DFT results

HSE06 gives In<sub>3</sub>AuPt<sub>2</sub>Gd<sub>3</sub> (space group P-62m) a volume per atom of 22.5 Å³ per atom.
HSE06 gives K3MnCl5 (space group I4/mcm) (spins alternating (101) planes) a calculated min. direct gap of 5.619 eV and a largest on-site spin moment of 4.440 μB.
PBEsol gives U2Zr (space group P6/mmm) a formation enthalpy of 0.12 eV/atom.
PBEsol predicts that Mn2AlInN (space group P4/mmm) has a formation enthalpy of -0.10 eV/atom.
HSE06 predicts that SiGe4C3 (space group I-42m) has a calculated band gap of 1.07 eV.
PBEsol gives MgRb<sub>2</sub>F<sub>2</sub>I<sub>2</sub> (space group I4/mmm) an elastic modulus C<sub>33</sub> of 23.48 GPa, an elastic modulus C<sub>44</sub> of 7.15 GPa and a Poisson's ratio ν<sub>H</sub> in the Hill approximation of 0.297.
PBEsol predicts that delafossite AgInO2 (space group R-3m) (-1% biaxial strain in the (11-20) plane) has an E(ε) − E(0) of 2.533 meV atom⁻¹ and a mean in-plane normal stress in the tension-positive convention of -2.619 GPa.
r²SCAN gives Au<sub>3</sub>Cu<sub>5</sub>Co<sub>2</sub>Fe<sub>2</sub> (space group Cm) (-1.5% (001) biaxial strain, out-of-plane dimension fixed) an average DOS within approximately ±0.4 eV of the Fermi level of 0.519 states/eV per atom, a spin polarization near E<sub>F</sub> of -48.99 %, a largest on-site spin moment of 3.116 μB, an E(ε) − E(0) of 6.229 meV atom⁻¹ and a mean in-plane normal stress in the tension-positive convention of -5.207 GPa.